Computed values

Co1 Ga1 Mn1 Rh1 (#216), (1 1 0)-oriented surface, film thickness 6.2 Å | HSE06 (remark: doubtful: it includes the strain energy of another functional's geometry) | surface energy 1.61 J/m²
rocksalt tin monoselenide, (1 1 0)-oriented surface, film thickness 6.3 Å | revTPSS | surface energy 0.49 J/m²
Al1 Au2 Ba1 Ga1 (#129), (1 0 0)-oriented surface, film thickness 9.2 Å | optB86b-vdW (remark: doubtful: it includes the strain energy of another functional's geometry) | surface energy 0.91 J/m²
Hg3 S1 Te2 (#36), (1 0 0)-oriented surface, film thickness 6.7 Å | SG4 (remark: doubtful: it includes the strain energy of another functional's geometry) | surface energy 0.14 J/m²
BaZnOS (P3m1), (11-20) surface, 8.0 Å film | PBEsol | surface energy 0.50 J/m²
Ca1 Ga4 Ti2 (#139), (1 0 0)-oriented surface, film thickness 6.8 Å | r2SCAN+SOC (remark: doubtful: it includes the strain energy of another functional's geometry) | surface energy 1.48 J/m²
Cd1 Sn4 Te5 (#87), (1 0 0)-oriented surface, film thickness 4.9 Å | HSE06 (remark: doubtful: it includes the strain energy of another functional's geometry) | surface energy 0.25 J/m²
Co3 Ni1 (#166), (11-20)-oriented surface, film thickness 4.9 Å | HSE06 (remark: doubtful: it includes the strain energy of another functional's geometry) | surface energy 1.97 J/m²
ordered Hg0.5Zn0.5S (#8), (0 1 0)-oriented surface, film thickness 5.9 Å | PBEsol | surface energy 0.39 J/m²
Sc2 Se2 Te1 (#71), (1 0 0)-oriented surface, film thickness 5.9 Å | PET-OMAD-S (machine-learned potential) | surface energy 0.94 J/m²
Au3 In1 Mg4 (#166), (10-10)-oriented surface, film thickness 5.4 Å | r2SCAN (remark: doubtful: the cells may differ in a second way, such as a distortion that only some of them made, so their differences needn't come from the stated change) | surface energy 0.78 J/m²
ordered SnS0.2Se0.8 (#12), (1 0 0)-oriented surface, film thickness 6.0 Å | LDA (remark: doubtful: it includes the strain energy of another functional's geometry) | surface energy 0.55 J/m²
Cd1 Mg1 Se3 Zn1 (#156), (11-20)-oriented surface, film thickness 10.4 Å | HISS (remark: doubtful: it includes the strain energy of another functional's geometry) | surface energy 0.40 J/m²
MgNb2Ir3 (P4/mmm), (101) surface, 11.3 Å film | LDA (remark: doubtful: it includes the strain energy of another functional's geometry) | surface energy 2.93 J/m²
silver indium diselenide (AgInSe2) (#166), (11-20)-oriented surface, film thickness 9.9 Å | PBEsol | surface energy 0.58 J/m²
Ag1 Al1 (#12), (1 0 0)-oriented surface, film thickness 8.2 Å | r2SCAN | surface energy 1.13 J/m²